r2SCAN gives ZrO2 (polar orthorhombic Pca2₁) doped with Zn on 3.12% of the cation sublattice and charge-balanced by vacancies on 1.56% of O sites ((001) film at 0% biaxial strain, one quasi-random Zr31ZnO63 cell, uniform polarization reversal with oxygen crossing the cation planes, through Pbcm) (remark: not checked against measurements) a switching barrier of 137.0 meV per formula unit, an energy of the reversed state relative to the start, with the dopants left in place of 0.0 meV per formula unit and a spontaneous polarization (half the charge switched along c) of 67.4 μC/cm².
r²SCAN+rVV10 predicts that HfO2 (polar orthorhombic Pca2₁) doped with Gd on 12.5% of the cation sublattice and charge-balanced by vacancies on 3.12% of O sites ((001) film at +2% biaxial strain, one quasi-random Hf28Gd4O62 cell, uniform polarization reversal with oxygen crossing the cation planes, through Pbcm) (remark: not checked against measurements) has a switching barrier of 183.3 meV per formula unit, an energy of the reversed state relative to the start, with the dopants left in place of 27.7 meV per formula unit and a spontaneous polarization (half the charge switched along c) of 69.9 μC/cm².
LDA predicts that Hf0.5Zr0.5O2 (polar orthorhombic, No. 29) doped with Y and P on 6.25% and 6.25% of the cation sites respectively (stress-free, one quasi-random Hf14Zr14Y2P2O64 cell, uniform polarization reversal with oxygen crossing the cation planes, through Pbcm) (remark: not checked against measurements) has a switching barrier of 139.5 meV per formula unit, an energy of the reversed state relative to the start, with the dopants left in place of 11.0 meV per formula unit and a spontaneous polarization (half the charge switched along c) of 78.5 μC/cm².
LDA gives HfO2 (polar orthorhombic, No. 29) doped with Y and Nb on 6.25% and 6.25% of the cation sites respectively ((001) film at -2% biaxial strain, one quasi-random Hf28Y2Nb2O64 cell, uniform polarization reversal with oxygen crossing the cation planes, through Pbcm) (remark: not checked against measurements) a switching barrier of 136.6 meV per formula unit, an energy of the reversed state relative to the start, with the dopants left in place of 0.6 meV per formula unit and a spontaneous polarization (half the charge switched along c) of 67.0 μC/cm².
r2SCAN gives Zn-Zr co-doped wurtzite AlN with 8.33% Zn and 8.33% Zr on the cation sites ((0001) film at +3% biaxial strain, one quasi-random Al40Zn4Zr4N48 cell, lowest unconstrained path found for polarization reversal in 48 formula units) (remark: not checked against measurements) a switching barrier of 66.1 meV per formula unit.
LDA gives wurtzite GaN with Mg on 16.7% of the cation sites and Ti on 16.7% of the cation sites ((0001) film at +2% biaxial strain, one quasi-random Ga32Mg8Ti8N48 cell, uniform polarization reversal through the layered hexagonal structure) (remark: not checked against measurements) a switching barrier of 254.7 meV per formula unit, an energy of the reversed state relative to the start, with the dopants left in place of 0.6 meV per formula unit and a spontaneous polarization (half the charge switched along c) of 120.5 μC/cm².
PBEsol predicts that Hf0.5Zr0.5O2 (polar orthorhombic, No. 29) doped with Sc and Mo on 12.5% and 6.25% of the cation sites respectively (stress-free, one quasi-random Hf13Zr13Sc4Mo2O64 cell, uniform polarization reversal through the tetragonal structure) (remark: not checked against measurements) has a switching barrier of 35.7 meV per formula unit, an energy of the reversed state relative to the start, with the dopants left in place of 3.6 meV per formula unit and a spontaneous polarization (half the charge switched along c) of 50.4 μC/cm².
PBEsol predicts that polar orthorhombic (Pca21) HfO2 with Nd on 6.25% of the cation sites and compensating vacancies on 1.56% of the O sites ((111) film at 0% biaxial strain, one quasi-random Hf30Nd2O63 cell, uniform polarization reversal with the polar and spacer layers swapping roles) (remark: not checked against measurements) has a switching barrier of 62.1 meV per formula unit, an energy of the reversed state relative to the start, with the dopants left in place of 22.5 meV per formula unit and a spontaneous polarization (half the charge switched along c) of 48.2 μC/cm².
r2SCAN predicts that Hf0.5Zr0.5O2 (Pca2₁) doped with Ce at 12.5% of the cation sublattice ((001) film at +2% biaxial strain, one quasi-random Hf14Zr14Ce4O64 cell, uniform polarization reversal with the polar and spacer layers swapping roles) (remark: not checked against measurements) has a switching barrier of 8.5 meV per formula unit, an energy of the reversed state relative to the start, with the dopants left in place of 3.7 meV per formula unit and a spontaneous polarization (half the charge switched along c) of 37.8 μC/cm².
r²SCAN+rVV10 gives HfO2 (Pca2₁) doped with Sn at 6.25% of the cation sublattice ((111) film at -2% biaxial strain, one quasi-random Hf30Sn2O64 cell, uniform polarization reversal with the polar and spacer layers swapping roles) (remark: not checked against measurements; another path to the same state is lower) a switching barrier of 69.4 meV per formula unit.
r2SCAN predicts that Hf0.5Zr0.5O2 in space group Pca2₁ (No. 29) ((011) film at -3% biaxial strain, one quasi-random Hf16Zr16O64 cell, uniform polarization reversal with the polar and spacer layers swapping roles) (remark: not checked against measurements) has a switching barrier of 43.4 meV per formula unit and a spontaneous polarization (half the charge switched along c) of 57.3 μC/cm².
r2SCAN predicts that cation-deficient wurtzite Al0.75Sc0.25N with 2.08% of cation sites vacant to compensate Zr on 6.25% of cation sites ((0001) film at +2% biaxial strain, one quasi-random Al32Sc12Zr3N48 cell, lowest unconstrained path found for polarization reversal in 48 formula units) (remark: not checked against measurements) has a switching barrier of 40.1 meV per formula unit.
PBEsol gives Se-substituted polar orthorhombic HfO2 (Pca2_1) with Se on 1.56% of the anion sites (stress-free, Hf32O63Se cell, uniform polarization reversal through the tetragonal structure) (remark: not checked against measurements; the tetragonal structure is no minimum here, so the path may pass by others) a switching barrier of 98.5 meV per formula unit, an energy of the reversed state relative to the start, with the dopants left in place of 0.0 meV per formula unit and a spontaneous polarization (half the charge switched along c) of 56.3 μC/cm².
r²SCAN+rVV10 predicts that polar orthorhombic (Pca21) HfO2 with La on 6.25% of the cation sites and compensating vacancies on 1.56% of the O sites ((001) film at -3% biaxial strain, one quasi-random Hf30La2O63 cell, lowest unconstrained path found for polarization reversal in 32 formula units) (remark: not checked against measurements; the path passes a structure below both polar states) has a switching barrier of 26.8 meV per formula unit.
r²SCAN+rVV10 gives polar orthorhombic (Pca21) ZrO2 with Y on 6.25% of the cation sites and Cl on 3.12% of the anion sites (stress-free, one quasi-random Zr30Y2O62Cl2 cell, uniform polarization reversal with oxygen crossing the cation planes, through Pbcm) (remark: not checked against measurements) a switching barrier of 106.3 meV per formula unit, an energy of the reversed state relative to the start, with the dopants left in place of 1.6 meV per formula unit and a spontaneous polarization (half the charge switched along c) of 62.1 μC/cm².
LDA gives ZrO2 (polar orthorhombic, No. 29) doped with La and Nb on 6.25% and 6.25% of the cation sites respectively ((001) film at -2% biaxial strain, one quasi-random Zr28La2Nb2O64 cell, lowest unconstrained path found for polarization reversal in 32 formula units) (remark: not checked against measurements) a switching barrier of 10.2 meV per formula unit.